Computed values

Task: estimate the r2SCAN on r2SCAN+rVV10 geometries result for a surface Ru atom (bonded to 9 Ru, and to O of the adsorbate; 1.2 Å below the adsorbate-free surface's top heavy atom) beside reacted SOCl2 (split into OS (on Ru) and 2 × Cl (on Ru)) on Ru(0001) slab with an ordered (2×2) overlayer of O adatoms in threefold hcp positions (¼ monolayer) (surface concentration Γ = 0.99 nm⁻²) (remark: other products may be lower).
Answer: Bader charge of Ru (ground state) 0.25 e and Bader charge of Ru (with the core hole, counting its charge) -0.07 e